## Ca1 In3 Sc2 (space group P4/mmm)
r2SCAN results
bulk modulus: 56 GPa

## Ga1 N3 O1 Sr4 (space group Pbca)
r2SCAN results
bulk modulus: 70 GPa

## Ga1 Mn2 Zn1 (space group P4/mmm)
r2SCAN results
bulk modulus: 90 GPa

## cupric chromate (space group Imma)
r2SCAN+rVV10 results
bulk modulus: 69 GPa

## Ba1 Ga2 Pd5 (space group Immm)
r2SCAN results
bulk modulus: 100 GPa

## Y3Mg3AgZn2 (space group P-62m)
r2SCAN results
bulk modulus: 60 GPa

## divanadium pentoxide (space group C2/m)
r2SCAN+rVV10 results
bulk modulus: 78 GPa
lab value: V2O5 (Pmmn): bulk modulus 50 GPa

## As4 Hf2 Ni2 Rh2 Ti1 (space group Pm)
r2SCAN results
bulk modulus: 156 GPa

## C2 Nb1 Sc3 Sn2 (space group P3m1)
r2SCAN results
bulk modulus: 115 GPa

## Hf1 Ir1 Mg1 Ru1 (space group F-43m)
r2SCAN results
bulk modulus: 187 GPa

## Al3 Zn1 Zr3 (space group C2/m)
r2SCAN results
bulk modulus: 112 GPa

## Cu3 In4 N5 Sr8 (space group Immm)
r2SCAN results
bulk modulus: 54 GPa

## Cs2S3 (space group Cmc21)
r2SCAN+rVV10 results
bulk modulus: 16 GPa

## C2 Cs1 Gd1 O6 (space group P-1)
r2SCAN results
bulk modulus: 50 GPa

## BeSnAsP (space group Cc)
r2SCAN results
bulk modulus: 73 GPa

## BaCaAg2Bi2 (space group P-3m1)
r2SCAN+rVV10 results
bulk modulus: 44 GPa